Computed values

With r2SCAN, we obtain for Y4Ag2AuGa (R-3m) a DOS(E_F) (with SOC) of 0.61 per eV per atom.
With r2SCAN, we obtain for Pt₆NiSb (Fmmm) a DOS(E_F) (with SOC) of 0.88 per eV per atom.
With r2SCAN, we obtain for Ta₃SrBa₄O₁₂ (Im-3m) a DOS(E_F) (with SOC) of 0.25 per eV per atom.
Calculations on Nb2Co3Ir3 (P-6m2) with r2SCAN yield a DOS(E_F) (with SOC) of 0.49 per eV per atom and a cohesive energy with SOC of 6.10 eV per atom.
Calculations on CaPtAl4 (Pmma) with r2SCAN yield a DOS(E_F) (with SOC) of 0.22 per eV per atom and a cohesive energy with SOC of 4.24 eV per atom.
With r2SCAN, we obtain for WNb₁₅ (Cmmm) a DOS(E_F) (with SOC) of 1.29 per eV per atom and a cohesive energy with SOC of 6.43 eV per atom.
With r2SCAN+rVV10, we obtain for VTi₂Te₄ (C2/m) a DOS(E_F) (with SOC) of 0.21 per eV per atom.
Calculations on UCoSe₃ (Pnma) with r2SCAN yield a DOS(E_F) (with SOC) of 0.32 per eV per atom.